[r2SCAN] V2Co4PtGeSi4 (space group I4mm), at 5 GPa: average DOS within approximately ±0.4 eV of the Fermi level = 0.400 states/eV per atom, spin polarization ratio near the Fermi energy = 25.15 %, maximum spin magnetic moment on a single atom = 0.727 μB
[r²SCAN+SOC] Pd8Sn2Bi (space group C2/m, monoclinic): average DOS within approximately ±0.4 eV of the Fermi level = 0.429 states/eV per atom
[rVV10] C8H4As2 (space group P2_1/c, monoclinic), at a pressure of 3 GPa (remark: doubtful): average DOS within approximately ±0.4 eV of the Fermi level = 0.045 states/eV per atom
[r²SCAN+D3(BJ)] SbTeSe4 (space group C2/m): average DOS within approximately ±0.4 eV of the Fermi level = 0.315 states/eV per atom, energy difference ΔE with respect to the P2/m ordered configuration = -1.744 meV/atom
[BEEF-vdW] SnSi4C (space group P3m1, trigonal): average DOS within approximately ±0.4 eV of the Fermi level = 0.190 states/eV per atom
[r2SCAN] Mn2Ru5RhGa4 (space group Cm, monoclinic), +3% (010) biaxial strain (remark: not the ground state): average DOS within approximately ±0.4 eV of the Fermi level = 0.629 states/eV per atom, spin polarization ratio near the Fermi energy = 35.69 %, maximum spin magnetic moment on a single atom = 3.580 μB, strain energy = 25.03 meV/atom, half-trace of the in-plane stress tensor (compression negative) = 9.518 GPa
[TM] Sr3Ta2HfO9 (space group P-3m1): average DOS within approximately ±0.4 eV of the Fermi level = 0.215 states/eV per atom
[HSE06] Co2PtPd (space group P4/mmm, tetragonal), NSP calculation: average DOS within approximately ±0.4 eV of the Fermi level = 1.003 states/eV per atom